Computed values

RPBE + dilute-defect thermodynamics with r2SCAN vibrations run on tungsten silicide (WSi2) in I4/mmm, no. 139, W substituting for Si and paired with an Si self-interstitial, energetically most favorable configuration among those sampled (remark: not checked against measurements; may not be converged with the cell's size) finished: log10 of the equilibrium defect concentration per lattice site at 400 °C in the stoichiometric crystal = -61.2, lg cd at thermal equilibrium, 400 °C, +0.2 at.% Si off stoichiometry, cd per lattice site = -71.3, lg cd at thermal equilibrium, 400 °C, +0.2 at.% W off stoichiometry, cd per lattice site = -42.5
r2SCAN + dilute-defect thermodynamics with r2SCAN vibrations run on tantalum trialuminide (Al3Ta) in I4/mmm, no. 139, Ta_i, D0_22-ordered tetragonal phase, Ta interstitial sharing an Al site with the Al atom, Ta-Al axis ≈ ⟨001⟩ (remark: not checked against measurements) finished: log10 of the equilibrium defect concentration per lattice site at 400 °C in the stoichiometric crystal = -51.2, lg cd at thermal equilibrium, 400 °C, +0.2 at.% Al off stoichiometry, cd per lattice site = -58.6, lg cd at thermal equilibrium, 400 °C, +0.2 at.% Ta off stoichiometry, cd per lattice site = -45.6